Simulation summary

r2SCAN+rVV10 predicts that initially bare monoclinic HfO2(-111), after adsorbing 0.8 HF per nm² (1.31 nm² cell) (remark: a rebuilt layer, which a real surface needn't reach) has a number of cleaved back bonds in the supercell of 1.
r2SCAN+rVV10 predicts that initially bare Si0.5Ge0.5(100), with buckled dimers (p(2×2)), after adsorbing 1.6 Br per nm² (in-plane supercell area: 1.23 nm2) (remark: one random arrangement of the alloy) has a number of cleaved back bonds in the supercell of 0.0.